Simulation summary

| crystal | space group | theory | remark | highest zone-center phonon frequency [cm⁻¹] |
|---|---|---|---|---|
| Na2TaNbS6 | Fm-3m, no. 225 | PBE | without LO-TO splitting | 485 |